Computed values

MnTi₂O₅ in No. 63 by r2SCAN+U, with HSE06's ε∞ => highest phonon frequency at Γ with the non-analytical term correction 844 cm⁻¹, static birefringence 1.04
Nb₂Cr₂C₃(201) in No. 12 by DFT-r2SCAN => work function φ 3.85 eV